{"compound": "amorphous SiO2 with 4.1 OH/nm²", "system": "MoF6 adsorbed on a full inhibitor layer of bis(dimethylamino)dimethylsilane (bound by SiMe2(NMe2)2 + H* → SiC4H12N* + C2H7N; 2.1 per nm²), 1.45 nm² cell", "method": "r2SCAN+rVV10", "remark": "one patch of a glass that a learned potential made; the slab has a lower form", "shortest distance from the molecule's F to the surface's Si [angstrom]": 3.17, "height of the precursor's Mo relative to the undisturbed layer's topmost non-H atom [angstrom]": 0.1, "net Bader charge of the adsorbed molecule [e]": -0.39}